Computed values

| crystal | space group | case | method | E_g used (HSE06+SOC, < 0 for band overlap) [eV] |
|---|---|---|---|---|
| orthorhombic PbBr2 | - | temperature: 600, bands: hse06, doping: 20 | r2SCAN's bands fitted to HSE06's (with spin-orbit coupling) | 3.40 |
| yttrium silver telluride (YAgTe2) | P3m1, trigonal | temperature: 600, bands: hse06, doping: 20 | r2SCAN's bands fitted to HSE06's (with spin-orbit coupling) | 1.43 |
| lithium strontium antimonide (Li4SrSb2) | R-3m, rhombohedral | temperature: 600, bands: hse06, doping: 20 | r2SCAN's bands fitted to HSE06's (with spin-orbit coupling) | 0.97 |
| rubidium potassium copper hydride (RbKCu2H4) | P2/c, monoclinic | - | r2SCAN's bands fitted to HSE06's (with spin-orbit coupling) | 2.46 |
| rubidium copper hydride (RbCuH2) | C2/c, monoclinic | temperature: 600, bands: hse06, doping: 21 | r2SCAN's bands fitted to HSE06's (with spin-orbit coupling) | 2.47 |
| Li4SrP2 | P63/mmc | temperature: 600, bands: hse06, doping: 20 | r2SCAN's bands fitted to HSE06's (with spin-orbit coupling) | 1.58 |
| sodium platinum hydride (Na2PtH4) | I4/mmm, tetragonal | temperature: 600, bands: hse06, doping: 21 | r2SCAN's bands fitted to HSE06's (with spin-orbit coupling) | 2.94 |
| cesium calcium hydride (Cs2CaH4) | I4/mmm, tetragonal | temperature: 600, bands: hse06, doping: 20 | r2SCAN's bands fitted to HSE06's (with spin-orbit coupling) | 4.07 |
| wurtzite CuH | - | - | r2SCAN's bands fitted to HSE06's (with spin-orbit coupling) | 1.46 |
| Ca2PtH4 | I4/mmm | temperature: 600, bands: hse06, doping: 20 | r2SCAN's bands fitted to HSE06's (with spin-orbit coupling) | 0.23 |
| barium aluminum niobium oxide (Ba2AlNbO6) | P-3m1, trigonal | temperature: 600, bands: hse06, doping: 21 | r2SCAN's bands fitted to HSE06's (with spin-orbit coupling) | 4.27 |
| potassium sodium copper arsenide (K2NaCu3As2) | R-3m, rhombohedral | temperature: 600, bands: hse06, doping: 20 | r2SCAN's bands fitted to HSE06's (with spin-orbit coupling) | 1.74 |
| CsK2Ag3As2 | R-3m | temperature: 600, bands: hse06, doping: 20 | r2SCAN's bands fitted to HSE06's (with spin-orbit coupling) | 1.47 |
| cesium copper hydride (CsCuH2) | C2/c, monoclinic | temperature: 600, bands: hse06, doping: 21 | r2SCAN's bands fitted to HSE06's (with spin-orbit coupling) | 2.32 |
| BiTeI | P3m1, trigonal | temperature: 600, bands: hse06, doping: 20 | r2SCAN's bands fitted to HSE06's (with spin-orbit coupling) | 0.45 |